When orthorhombic NaCoH4 (space group Cmcm) is calculated with DFT (r2SCAN) (remark: the crystal is unstable), the energy required to liberate one H2 molecule is -0.56 eV per molecule.
We ran DFT (r2SCAN) on K2PdH4 (space group I4/mmm) and found that its energy required to liberate one H2 molecule is 0.93 eV per molecule and its first-stage gravimetric H2 release capacity is 1.07 %.